Simulation summary

Cu2C4N2H4SI2 (P-1)
functional: r2SCAN+rVV10
electron mass (at 22° from [011]): 2.2 m_e
electron mass (at 11° from [11−1]): 5.6 m_e
electron mass (at 11° from [101]): 7.8 m_e

SrIr2In2 (P21/m)
functional: DFT-r2SCAN
electrons per atom (filled shells, Ir 5d): 8.2
band centre from the Fermi level (filled shells, Ir 5d): -2.27 eV
electrons per atom (filled shells, In 5s): 1.3
band centre from the Fermi level (filled shells, In 5s): -5.87 eV
electrons per atom (filled shells, In 5p): 2.1
band centre from the Fermi level (filled shells, In 5p): -3.03 eV

InRh3Te5 (P2/m)
functional: DFT-r2SCAN
nearest neighbours (Rh–Te): 2.58 Å
nearest neighbours (In–Rh): 2.75 Å

Y3CuSe6 (P2_1/m)
functional: DFT-r2SCAN
electrons per atom (filled shells, Y 4d): 1.8
electrons per atom (filled shells, Cu 3d): 9.7
band centre from the valence band top (filled shells, Cu 3d): -1.92 eV
electrons per atom (filled shells, Se 4p): 4.6
band centre from the valence band top (filled shells, Se 4p): -2.76 eV